Computed values

According to ωB97X-D3(BJ), gaseous Mn(CO)5⁻ (singlet, anion of: pentacarbonylmanganese) has a shortest Mn-C distance (center to ligand) of 1.791 Å, a longest Mn-C distance (center to ligand) of 1.816 Å, a smallest C-Mn-C angle of 90 degrees and a largest C-Mn-C angle of 180 degrees.
According to ωB97X-D3(BJ), gaseous MnCp(OH)⁺ (quintet, cation of: (cyclopentadienyl)(hydroxo)manganese) has a shortest Mn-C distance (center to ligand) of 2.184 Å, a longest Mn-C distance (center to ligand) of 2.312 Å, a Mn-O distance of 1.742 Å and a Cp-Mn-O angle of 150 degrees.